Calculated properties

r²SCAN run on K2PbPdF6 (Fm-3m) finished: total magnetic moment per atom = 0.00 μB per atom